Simulation summary

DFT (r2SCAN) gives the (101̄0) SrGe₈O₂ surface in P3̄m1 a specific surface energy of 1.03 J m⁻².

DFT (r2SCAN) predicts that the (0001) surface of CaO in P63/mmc has a specific surface energy of 0.70 J m⁻². When CaO (Fm-3m) is measured, the mean surface energy is 1.31 J/m² (heat of solution).

r2SCAN, from the optical spectrum gives Cu₂SCl in P3̄m1 a free-carrier plasma energy of 2.52 eV.

DFT (r2SCAN) gives Cs₆CdTl₆Pb₆ in R3̄ a formation energy per atom of -0.24 eV per atom.

DFT (r2SCAN) gives the (001) surface of Ta2Mo2C3 in C2/m a work function Φ of 3.88 eV.

r2SCAN with the coupling to phonons gives CuSiP₂ in I4̄2d (spin-orbit: if heavy) a γ (r2SCAN, with SOC correction if any) of 10.44 mJ/(mol K²).

r2SCAN+rVV10 gives the (101̄4) Ni₃GaTe₂ surface in P6₃/mmc (non-spin-polarized) a work function Φ of 4.60 eV.

DFT (r2SCAN) predicts that MoC₆ in R3̄m (non-spin-polarized) has a density ρ of 5.07 g/cm^3, a cohesive energy per atom of 6.46 eV per atom and a density of states at the Fermi level of 0.057 per eV per atom.

hybrid DFT (HSE06) predicts that NaScSe₂ in R3̄m has a formation energy per atom of -1.79 eV per atom.

DFT (r2SCAN) predicts that Ba2InNpS6 in P21/c has a magnetization M of 0.20 μ_B/atom.

r2SCAN+rVV10 gives MgBe₃S₄ in Pmn2₁ a formation energy per atom of -1.29 eV per atom.

hybrid DFT (HSE06) predicts that BiSbO₃ in R3c has a calculated direct band gap of 4.03 eV and a density ρ of 7.30 g/cm^3.

Meep, on r2SCAN gives MoPt2-type WPt₂ a wire-grid PER at 365 nm of 42.0 dB and a transmission of the wire grid at 365 nm of 66 %.

DFT (r2SCAN) gives SrMg₂P₂ in P3̄m1 a calculated direct band gap of 2.62 eV.

an optimally tuned hybrid (PBE-based) predicts that LiCu₃Tc₆Te₃S₈ in R3̄c has a tuned fraction of short-range exact exchange of 25.1 % and a mean-square spread of the Wannier orbital chosen for optimal tuning of 3.71 Å².

HSE06 with independent particles predicts that Cu4Mg2HfTiO8 in C2 (wavelength: 589) has an α at 589 nm based on the HSE06 electronic structure of 0 per μm, an independent-particle optical dielectric constant from the HSE06 band structure of 4.55 and a HSE06 Abbe number of 11.2.